compound & case & theory & remark & result \\
\hline
non-crystalline SiO$_{2}$ with 4.1 surface OH per nm² & reaction O-H* + O-Hf(OMe)3* → (O)2Hf(OMe)2* + MeOH (later ligand exchange; following O-H* + Hf(OMe)4 → O-Hf(OMe)3* + MeOH; the grafted Hf is bonded to one O and two OH of the surface), 1.45 nm² cell & r²SCAN+rVV10 & one patch of a glass that a learned potential made & H-O distance at the transition state (a bond that the reaction forms) 1.26 Å; O-H distance at the transition state (a bond that the reaction breaks) 1.16 Å; Hf-O distance at the transition state (a bond that the reaction breaks) 2.08 Å; lower bound on the transition state's imaginary frequency 607 cm-1 \\
bare TiN(100) & reaction C2H5O* + H2O → EtOH + OH* at a full inhibitor layer of ethanol (bound by EtOH → C2H5O* + ½ H2; 6.7 per nm²), 1.78 nm² cell & r²SCAN+rVV10 & the reference surface relaxed to a lower form & H-O distance at the transition state (a bond that the reaction forms) 1.14 Å; O-H distance at the transition state (a bond that the reaction breaks) 1.29 Å; O-Ti distance at the transition state (a bond that the reaction breaks) 2.05 Å; lower bound on the transition state's imaginary frequency 301 cm-1; zero-point correction to the transition-state energy (relative to the separated reactants) 0.03 eV \\
bare α-Al2O3(0001) & reaction H2S → SH* + H* (dissociative adsorption), 1.37 nm² cell & r²SCAN+rVV10 & - & H-O distance at the transition state (a bond that the reaction forms) 1.46 Å; S-Al distance at the transition state (a bond that the reaction forms) 2.39 Å; H-S distance at the transition state (a bond that the reaction breaks) 1.52 Å; lower bound on the transition state's imaginary frequency 329 cm-1 \\
non-crystalline HfO$_{2}$ with 6.7 surface OH groups per square nanometer & reaction aniline → aniline* (which only swaps a proton with the surface), 1.19 nm² cell & r²SCAN+rVV10 & one patch of a glass that a learned potential made; the saddle may be that of another motion & H-O distance at the transition state (a bond that the reaction forms) 0.97 Å; N-Hf distance at the transition state (a bond that the reaction forms) 2.24 Å; N-H distance at the transition state (a bond that the reaction breaks) 2.53 Å; lower bound on the transition state's imaginary frequency 397 cm-1 \\